Calculations on Ge<sub>3</sub>Si<sub>6</sub>C (space group Cm) (+1.5% [001] uniaxial strain) with PBEsol yield a strain energy of 2.478 meV per atom and a uniaxial stress (tension positive) of 2.829 GPa.

With PET-OMAD-S (machine-learned potential), we obtain for 4H-silicon carbide (-1.5% equibiaxial strain in (10-10)) a strain energy of 7.972 meV per atom and a half-trace of the in-plane stress tensor (compression negative) of -8.367 GPa.

With PBEsol, we obtain for Ca<sub>2</sub>Au<sub>2</sub>AsP (space group P3m1) ([0001], [11-20] shear strain component = +1.8%) a strain energy of 0.596 meV per atom and a shear stress τ of 0.505 GPa.

Calculations on Zn2STe (space group P3m1) (+3% uniaxial strain along [11-20]) with PBEsol yield a strain energy of 4.602 meV per atom and a uniaxial stress (tension positive) of 2.064 GPa.

With r2SCAN, we obtain for In2Ga2AsP2Sb (space group P2) (+2% biaxial strain in the (100) plane) a strain energy of 6.096 meV per atom and a half-trace of the in-plane stress tensor (compression negative) of 1.860 GPa.

With r2SCAN+D3(BJ), we obtain for HfPtSSe3 (space group P3m1) (+3% biaxial strain in the (0001) plane) a strain energy of 20.91 meV per atom and a half-trace of the in-plane stress tensor (compression negative) of 4.732 GPa.

Calculations on GaAl<sub>2</sub>P<sub>3</sub> (space group P3m1) (+1% [0001] uniaxial strain) with rSCAN yield a strain energy of 0.989 meV per atom and a uniaxial stress (tension positive) of 1.632 GPa.

Calculations on CdBe<sub>3</sub>S<sub>3</sub>Se (space group Pmm2) (+1.5% [100] uniaxial strain) with r2SCAN yield a strain energy of 1.468 meV per atom and a uniaxial stress (tension positive) of 1.774 GPa.

Calculations on M'-yttrium tantalate (space group P2/c) (-1.5% equibiaxial strain in (010)) with r2SCAN yield a strain energy of 6.430 meV per atom and a half-trace of the in-plane stress tensor (compression negative) of -5.691 GPa.

Calculations on Ag<sub>3</sub>CuCl<sub>4</sub> (space group I-42m) (+3.6% equibiaxial strain in (100)) with PBEsol yield a strain energy of 1.940 meV per atom and a half-trace of the in-plane stress tensor (compression negative) of 0.386 GPa.

Calculations on Ba<sub>2</sub>AuP (space group Fm-3m) (-1.5% equibiaxial strain in (111)) with MACE-MPA-0 (machine-learned potential) yield a strain energy of 2.290 meV per atom and a half-trace of the in-plane stress tensor (compression negative) of -0.792 GPa.

Calculations on delafossite CuGaO2 (space group R-3m) (+1.6% uniaxial strain along [0001]) with PBEsol yield a strain energy of 3.591 meV per atom and a uniaxial stress (tension positive) of 6.722 GPa.